Simulation summary

At the PET-OMat-S (machine-learned potential) level, cubic Mn2FeGa shows a volume of 11.9 Å³ per atom.

At the MACE-MPA-0 (machine-learned potential) level, Sc2ZrS4 (space group Cmmm) shows a volume of 19.8 Å³ per atom.